amorphous Al2O3 with 7.2 OH per nm², reaction O-H* + SiMe3(OMe) → O-SiMe3* + MeOH (SiMe3(OMe) = methoxytrimethylsilane), 1.11 nm² cell, gas at 10 Pa
functional: transition-state theory on ωB97M-V//r2SCAN+rVV10
remark: r2SCAN+rVV10 missed its lab check on sticking probabilities; crowded by its periodic images; one patch of a glass that a learned potential made; the slab has a lower form
Arrhenius activation energy at 250 °C, relative to the adsorbed state: 1.34 eV
log10[k(250 °C)/s⁻¹] for the adsorbed precursor state reacting: -0.2
log10 of the backward rate constant (s⁻¹) at 250 °C: 5.5
log10 of the probability of reaction per gas-surface collision at 250 °C: -8.1

non-crystalline SiO2 with 4.1 surface OH groups per square nanometer, reaction O-H* + Mo(cht)(CO)3 → O-Mo(CO)3(cht·H)* (Mo(cht)(CO)3 = tricarbonyl(cycloheptatriene)molybdenum) at a full inhibitor layer of acetic acid (bound by AcOH + OH* → C2H3O2* + H2O; 3.4 per nm²), 1.45 nm² surface unit cell, gas-phase pressure of 10 Pa
functional: transition-state theory on r2SCAN+rVV10
remark: not checked against measurements; one patch of a glass that a learned potential made; the slab has a lower form; with estimated vibrations
log₁₀ of the Arrhenius prefactor for the surface reaction starting from the adsorbed state, in s⁻¹, at 250 °C: 12.6
log10[k(250 °C)/s⁻¹] for the adsorbed precursor state reacting: -5.4

β-Si3N4(0001) with 6.0 NH2 and 6.0 NH per nm², band of the scissor of NH2 bonded to Si (one mode per cell) at the reacting site before the step N-MoCl4* + NH3 → N-MoCl3(NH2)* + HCl (earlier: MoCl5 binds at N-H and loses Cl as HCl; one surface proton had also moved), 1.5 nm² cell
functional: r2SCAN+rVV10
remark: such values missed their lab check in r2SCAN+rVV10
ν̃_harm: 1541 cm⁻¹
harmonic wavenumber after deuteration (H → D): 1147 cm⁻¹

a-InGaZnO4 (cooling rate 270 K/ps), In atom (bonded to 5 O; to 6 O without the defect; 2.98 Å from the defect) at interstitial H (charge +1; as a hydroxyl; nearest metals Zn at 2.3 Å, In at 2.6 Å, Ga at 2.6 Å, Zn at 2.7 Å and In at 3.0 Å)
functional: DFT-r2SCAN
remark: such values missed their lab check, which had only other elements; a learned potential made the glass; the sign means little, as η is near 1
QCC C_Q for In-115: 164 MHz
ηQ: 0.90